Task: estimate the r2SCAN+D3(BJ) result for Zn₂InAl₃O₈ in No. 166 (under 12 GPa).
Answer: mean electron mass 0.35 m_e

Q: What does DFT (r2SCAN) give for B₃P₂As in No. 119 (uniaxial [100] strain of -1%)?
A: The volume is 12.2 Å³/atom.

Q: What does DFT-PBEsol give for RbAu₃NI in No. 156?
A: The density is 7.984 g/cm³, the mean distance to the nearest neighbour is 2.398 Å, the lattice constant a is 5.684 Å, the lattice constant c is 6.076 Å and the mean distance from the Rb site to its 12 nearest neighbours is 3.581 Å.

Task: estimate the DFT (r2SCAN) result for Cs₂InScBr₆ in No. 225.
Answer: volume 38.5 Å³/atom